First-principles data

Task: estimate the r2SCAN ΔSCF result for the Bi_Ge–Al_Ge center in Ge (at the measured lattice, charge 0, atom: Bi with 1 Al at 2.68 Å and 3 Ge at 2.68 Å, part of the defect) (remark: such values missed their lab check, which had only other elements; one k-point can split like atoms by about 0.3 eV; the frozen core may make Bi's shifts too large).
Answer: ΔEB(Bi 4f) relative to Bi_Ge (q = +1) -0.44 eV, initial-state component of the Bi 4f XPS chemical shift, referenced to bismuth substituting for germanium in the +1 charge state -0.46 eV and final-state component of the Bi 4f CLS (vs. Bi_Ge with q = +1) 0.02 eV